antipolar orthorhombic (Pbca) Hf0.5Zr0.5O2 with Ga on 12.5% of the cation sites and Nb on 12.5% of the cation sites, stress-free, one quasi-random Hf12Zr12Ga4Nb4O64 cell by HSE06 on r²SCAN+rVV10 geometries (remark: not checked against measurements) → energy above the polar orthorhombic phase (Pca2_1) 30.8 meV per formula unit
(In, Ta)-codoped t-ZrO$_{2}$ (P42/nmc) with dopants on 12.5% and 12.5% of cation sites, respectively, zero external stress, random alloy modelled by one Zr$_{24}$In$_{4}$Ta$_{4}$O$_{64}$ SQS by HSE06 on r²SCAN+rVV10 geometries (remark: the same calculation in r2SCAN+rVV10 missed its lab check) → energy above the polar orthorhombic phase (Pca2_1) 26.0 meV per formula unit
monoclinic (P21/c) ZrO2 with La on 12.5% of the cation sites and compensating vacancies on 3.12% of the O sites, with the dopants clustered on neighbouring sites, supercell of Zr$_{28}$La$_{4}$O$_{62}$, σ$_{ij}$ = 0 for all components by r²SCAN+rVV10 (remark: not checked against measurements; the polar phase is strongly distorted; a more distorted form of the stress-free monoclinic phase is lower) → energy above the polar orthorhombic phase (Pca2_1) -0.1 meV per formula unit
tetragonal (P42/nmc) HfO2 with Y on 12.5% of the cation sites, Ge on 6.25% of the cation sites and compensating vacancies on 3.12% of the O sites, stress-free, one quasi-random Hf26Y4Ge2O62 cell by r²SCAN+rVV10 (remark: this method missed its lab check; the tetragonal cell is distorted, and is tetragonal only on average) → energy above the polar orthorhombic phase (Pca2_1) -35.4 meV per formula unit
m-phase ZrO$_{2}$ (P21/c) containing scandium at 6.25% and tantalum at 6.25% of all cations, zero external stress, random alloy modelled by one Zr$_{28}$Sc$_{2}$Ta$_{2}$O$_{64}$ SQS by DFT (r2SCAN) (remark: not checked against measurements) → energy above the polar orthorhombic phase (Pca2_1) -51.3 meV per formula unit
antipolar Pbca phase of Hf$_{0.5}$Zr$_{0.5}$O$_{2}$ with Sc and Ta substituted on 12.5% and 12.5% of the cation sites, respectively, zero external stress, random alloy modelled by one Hf$_{12}$Zr$_{12}$Sc$_{4}$Ta$_{4}$O$_{64}$ SQS by DFT (LDA) (remark: not checked against measurements) → energy above the polar orthorhombic phase (Pca2_1) -16.8 meV per formula unit
antipolar orthorhombic (Pbca) ZrO2 with Ce on 6.25% of the cation sites, with the dopants filling adjacent cation planes in turn, normal to the polar phase's c axis, supercell of Zr$_{30}$Ce$_{2}$O$_{64}$, σ$_{ij}$ = 0 for all components by r²SCAN+rVV10 (remark: not checked against measurements) → energy above the polar orthorhombic phase (Pca2_1) -11.1 meV per formula unit
antipolar orthorhombic (Pbca) Hf$_{0.5}$Zr$_{0.5}$O$_{2}$ doped with 12.5 cat.% Yb, charge-compensated by oxygen vacancies on 3.12% of the O sites, zero external stress, random alloy modelled by one Hf$_{14}$Zr$_{14}$Yb$_{4}$O$_{62}$ SQS by r²SCAN+rVV10 (remark: not checked against measurements) → energy above the polar orthorhombic phase (Pca2_1) -2.7 meV per formula unit
Sc-doped m-HfO$_{2}$ (space group P21/c), 6.25 cat.% Sc, with 1.56% compensating and 3.12% uncompensated vacancies on the O sites, zero external stress, random alloy modelled by one Hf$_{30}$Sc$_{2}$O$_{61}$ SQS by DFT (PBEsol) (remark: not checked against measurements) → energy above the polar orthorhombic phase (Pca2_1) -47.6 meV per formula unit
tetragonal (P42/nmc) Hf0.5Zr0.5O2 with La on 3.12% of the cation sites, Sc on 3.12% of the cation sites and compensating vacancies on 1.56% of the O sites, stress-free, one quasi-random Hf15Zr15LaScO63 cell by HSE06 on r²SCAN+rVV10 geometries (remark: the same calculation in r2SCAN+rVV10 missed its lab check; the tetragonal cell is distorted, and is tetragonal only on average) → energy above the polar orthorhombic phase (Pca2_1) 21.4 meV per formula unit
strontium-substituted tetragonal HfO$_{2}$ (P42/nmc) with a cation doping level of 6.25%, a compensating vacancy concentration of 3.12% of O sites and sequential dopant filling of adjacent cation layers parallel to (010) of the ferroelectric phase, supercell of Hf$_{30}$Sr$_{2}$O$_{62}$, σ$_{ij}$ = 0 for all components by DFT (PBEsol) (remark: the same calculation in r2SCAN+rVV10 missed its lab check; the tetragonal cell is distorted, and is tetragonal only on average) → energy above the polar orthorhombic phase (Pca2_1) -14.7 meV per formula unit
t-phase ZrO$_{2}$ (P42/nmc) with 3.12% Zn (cation-site basis) and 1.56% compensating O vacancies (O-site basis), zero external stress, random alloy modelled by one Zr$_{31}$ZnO$_{63}$ SQS by r²SCAN+rVV10 (remark: this method missed its lab check) → energy above the polar orthorhombic phase (Pca2_1) 12.3 meV per formula unit
m-phase HfO$_{2}$ (P21/c) containing lutetium at 12.5% and niobium at 12.5% of all cations, zero external stress, random alloy modelled by one Hf$_{24}$Lu$_{4}$Nb$_{4}$O$_{64}$ SQS by DFT (r2SCAN) (remark: not checked against measurements) → energy above the polar orthorhombic phase (Pca2_1) -46.7 meV per formula unit
t-phase (P42/nmc) ZrO$_{2}$ with 12.5% Ge substitution on the cation sublattice in a clustered, adjacent-site configuration, supercell of Zr$_{28}$Ge$_{4}$O$_{64}$, σ$_{ij}$ = 0 for all components by HSE06 on r²SCAN+rVV10 geometries (remark: the same calculation in r2SCAN+rVV10 missed its lab check) → energy above the polar orthorhombic phase (Pca2_1) -1.7 meV per formula unit
ZrO$_{2}$ with the monoclinic P21/c structure, Mn acceptors on 6.25% of the cation sublattice, O-site vacancies (3.12%) providing charge compensation, zero external stress, random alloy modelled by one Zr$_{30}$Mn$_{2}$O$_{62}$ SQS by DFT (PBEsol) (remark: not checked against measurements) → energy above the polar orthorhombic phase (Pca2_1) -50.9 meV per formula unit
t-phase Hf$_{0.5}$Zr$_{0.5}$O$_{2}$ (P42/nmc) with 6.25% Be (cation-site basis) and 3.12% compensating O vacancies (O-site basis), zero external stress, random alloy modelled by one Hf$_{15}$Zr$_{15}$Be$_{2}$O$_{62}$ SQS by r²SCAN+rVV10 (remark: this method missed its lab check) → energy above the polar orthorhombic phase (Pca2_1) -11.6 meV per formula unit